DFT results

Calculations on C22H38O6 (space group P1) with r2SCAN with spin–orbit coupling yield a r2SCAN gap with the coupling of 4.08 eV.
Calculations on Ti5As2S (space group Pbam) with r2SCAN yield a mean Bader charge (Ti) of 1.11 e, a mean Bader charge (As) of -1.89 e and a mean Bader charge (S) of -1.76 e.
With r2SCAN, we obtain for the Mössbauer signal from 119Sn nuclei in Li5Sn2 (space group R-3m) an isomer shift against CaSnO3 or SnO2 (Sn) of 1.89 mm/s, a quadrupole splitting (Sn) of -0.95 mm/s, a field gradient Vzz (Sn) of 11.5 ×10²¹ V/m² and a field gradient's asymmetry (Sn) of 0.00.
With r2SCAN+U, we obtain for KCrCl2F (space group P4/mmm) an absorption of a small sphere in water (400 to 700 nm) of 5.4 μm²/μm³ and an absorption of a small sphere in water (700 to 1350 nm) of 0.78 μm²/μm³.
With r2SCAN, we obtain for triiron aluminide (space group P2/m) a field gradient Vzz (Al) of 1.07 ×10²¹ V/m², a field gradient's asymmetry (Al) of 0.35, a quadrupole coupling size (Al) of 3.80 MHz and a highest NQR line (Al) of 1.11 MHz.
With r2SCAN shifted to the HSE06 gap, we obtain for FrAgF4 (space group Immm) an onset of direct absorption at 1 per μm of 3.98 eV, a calculated onset above band gap of 0.25 eV, an onset of direct absorption at 10 per μm of 4.21 eV, a direct absorption at 589 nm of 0.00 per μm and an efficiency of an ideal solar cell 0.5 μm thick by direct absorption of 0.0 %.
With r2SCAN, we obtain for Zr13Zn2 (space group P-1) an elastic constant (C45) of 9.2 GPa, an elastic constant (C46) of 8.8 GPa and an elastic constant (C56) of 4.2 GPa.
Calculations on Sr2ZnAsN (space group P2_1/m) with HSE06 yield a calculated band gap of 1.51 eV.